{"formula": "amorphous Si50Ca29B21 oxide", "xc": "r²SCAN+rVV10", "remark": "a learned potential made the glass", "mass density (ρ) [g/cc]": 2.461, "E [GPa]": 51.4, "mean cationic coordination number ⟨CN⟩": 4.39, "mean nearest-neighbour bond distance [Å]": 1.894, "formation energy relative to the pure elements [eV atom⁻¹]": -3.01}
{"formula": "amorphous Sb15Ge14Se36S35", "xc": "r²SCAN+rVV10", "remark": "a learned potential made the glass", "mass density (ρ) [g/cc]": 3.869, "E [GPa]": 15.6, "average coordination number": 2.49, "mean nearest-neighbour bond distance [Å]": 2.395, "formation energy relative to the pure elements [eV atom⁻¹]": -0.151}
{"formula": "amorphous Fe40Co39B21", "xc": "r2SCAN", "remark": "a learned potential made the glass", "mass density (ρ) [g/cc]": 7.790, "average coordination number": 12.2, "mean nearest-neighbour bond distance [Å]": 2.436, "formation energy relative to the pure elements [eV atom⁻¹]": 0.00922}
{"formula": "amorphous 81TiO2-19PbO (mol%)", "xc": "r²SCAN+rVV10", "remark": "a learned potential made the glass", "mass density (ρ) [g/cc]": 5.048, "E [GPa]": 95.6, "mean cationic coordination number ⟨CN⟩": 5.80, "mean nearest-neighbour bond distance [Å]": 2.081, "formation energy relative to the pure elements [eV atom⁻¹]": -3.04}
{"formula": "amorphous Si29Ag8S63", "xc": "r²SCAN with HSE06's shift", "remark": "a learned potential made the glass", "refractive index (1550 nm)": 2.092}
{"formula": "amorphous 52HfO2-48TiO2 (mol%)", "xc": "r²SCAN+rVV10", "remark": "a learned potential made the glass", "mass density (ρ) [g/cc]": 7.001, "E [GPa]": 120, "mean cationic coordination number ⟨CN⟩": 6.08, "mean nearest-neighbour bond distance [Å]": 2.033, "formation energy relative to the pure elements [eV atom⁻¹]": -3.51}
{"formula": "amorphous Sn55In45 oxide", "xc": "r²SCAN with HSE06's shift", "remark": "a learned potential made the glass", "refractive index (633 nm)": 2.110}
{"formula": "amorphous La0.78Hf0.14Zr0.08O1.171N0.293", "xc": "r2SCAN", "remark": "a learned potential made the glass", "static relative permittivity": 26.1}
{"formula": "amorphous 79.3SiO2-11.7B2O3-8.9CaO (mol%)", "xc": "r²SCAN+rVV10", "remark": "a learned potential made the glass", "mass density (ρ) [g/cc]": 2.237, "E [GPa]": 52.3, "mean cationic coordination number ⟨CN⟩": 3.96, "mean nearest-neighbour bond distance [Å]": 1.674, "formation energy relative to the pure elements [eV atom⁻¹]": -2.91}
{"formula": "amorphous Si0.75Al0.25O1.364N0.341", "xc": "r²SCAN with HSE06's shift", "remark": "a learned potential made the glass", "calculated band gap energy by the Tauc method [eV]": 6.06, "refractive index (633 nm)": 1.577}
{"formula": "amorphous Sb35Sn15Se50", "xc": "r²SCAN with HSE06's shift", "remark": "a learned potential made the glass", "refractive index (1550 nm)": 4.201}
{"formula": "amorphous 71SiO2-19.4K2O-9.7Na2O (mol%)", "xc": "r2SCAN", "remark": "a learned potential made the glass", "static relative permittivity": 6.16}
{"formula": "amorphous Ge30S49Te21", "xc": "r2SCAN", "remark": "a learned potential made the glass", "static relative permittivity": 8.73}
{"formula": "amorphous 90.1SiO2-9.9P2O5 (mol%)", "xc": "r²SCAN with HSE06's shift", "remark": "a learned potential made the glass", "calculated band gap energy by the Tauc method [eV]": 7.85, "refractive index (633 nm)": 1.483}
{"formula": "amorphous Fe67B23Si10", "xc": "r2SCAN", "remark": "a learned potential made the glass", "mass density (ρ) [g/cc]": 6.911, "average coordination number": 11.9, "mean nearest-neighbour bond distance [Å]": 2.440, "formation energy relative to the pure elements [eV atom⁻¹]": -0.0494}
{"formula": "amorphous 26.7Al2O3-48.2SiO2-19.8MgO-5.3Y2O3 (mol%)", "xc": "a learned potential", "mass density (ρ) [g/cc]": 2.849, "atomic number density ρ_0 [atoms/nm³]": 77.64, "mean cationic coordination number": 4.446}
{"formula": "amorphous Si0.58Al0.3Zr0.12O1.023N0.551", "xc": "r²SCAN with HSE06's shift", "remark": "a learned potential made the glass", "calculated band gap energy by the Tauc method [eV]": 3.89, "refractive index (633 nm)": 1.847}
{"formula": "amorphous Ge27Te73", "xc": "r2SCAN", "remark": "a learned potential made the glass", "static relative permittivity": 26.3}
{"formula": "amorphous 59ZnO-21SiO2-20WO3 (mol%)", "xc": "r²SCAN with HSE06's shift", "remark": "a learned potential made the glass", "calculated band gap energy by the Tauc method [eV]": 3.98, "refractive index (633 nm)": 1.869}
{"formula": "amorphous As25Se54Te21", "xc": "r²SCAN with HSE06's shift", "remark": "a learned potential made the glass", "refractive index (1550 nm)": 3.099}
{"formula": "amorphous Si0.4B0.36Al0.24O0.68N0.68", "xc": "r²SCAN with HSE06's shift", "remark": "a learned potential made the glass", "calculated band gap energy by the Tauc method [eV]": 5.24, "refractive index (633 nm)": 1.752}
{"formula": "amorphous 31B2O3-23.8Li2O-41.3SiO2-4P2O5 (mol%)", "xc": "r²SCAN+rVV10", "remark": "a learned potential made the glass", "mean nearest-neighbour bond distance [Å]": 1.661, "formation energy relative to the pure elements [eV atom⁻¹]": -2.64}
{"formula": "amorphous 90.7SiO2-9.3Li2O (mol%)", "xc": "r²SCAN with HSE06's shift", "remark": "a learned potential made the glass", "calculated band gap energy by the Tauc method [eV]": 7.18, "refractive index (633 nm)": 1.494}
{"formula": "amorphous 53.7Ta2O5-31.5Bi2O3-14.8TiO2 (mol%)", "xc": "r²SCAN with HSE06's shift", "remark": "a learned potential made the glass", "calculated band gap energy by the Tauc method [eV]": 4.15, "refractive index (633 nm)": 2.195}
{"formula": "amorphous Si0.72Y0.23Al0.05O0.383N0.985", "xc": "r2SCAN", "remark": "a learned potential made the glass", "static relative permittivity": 11.7}
{"formula": "amorphous Ge50Sb13Si7S30", "xc": "r²SCAN+rVV10", "remark": "a learned potential made the glass", "mass density (ρ) [g/cc]": 4.290, "E [GPa]": 49.6, "average coordination number": 3.30, "mean nearest-neighbour bond distance [Å]": 2.450, "formation energy relative to the pure elements [eV atom⁻¹]": -0.0922}
{"formula": "amorphous Ge30Te20Se50", "xc": "r²SCAN+rVV10", "remark": "a learned potential made the glass", "mass density (ρ) [g/cc]": 4.541, "E [GPa]": 17.4, "average coordination number": 2.61, "mean nearest-neighbour bond distance [Å]": 2.455, "formation energy relative to the pure elements [eV atom⁻¹]": -0.131}
{"formula": "amorphous 43.1Ga2O3-46.2GeO2-10.8Al2O3 (mol%)", "xc": "r²SCAN with HSE06's shift", "remark": "a learned potential made the glass", "refractive index (633 nm)": 1.826}
{"formula": "amorphous As27Ge18Si14S41", "xc": "a learned potential", "mass density (ρ) [g/cc]": 3.036, "atomic number density ρ_0 [atoms/nm³]": 36.29, "average coordination number": 2.888}
{"formula": "amorphous As50In11Te39", "xc": "r2SCAN", "remark": "a learned potential made the glass", "static relative permittivity": 22.9}
{"formula": "amorphous Ga25Si25S28Se22", "xc": "r2SCAN", "remark": "a learned potential made the glass", "static relative permittivity": 11.3}
{"formula": "amorphous Si32N38H30 (2.261 g/cc)", "xc": "r²SCAN with HSE06's shift", "remark": "a learned potential made the glass; this method failed a lab check: refractive index", "refractive index (633 nm)": 1.895}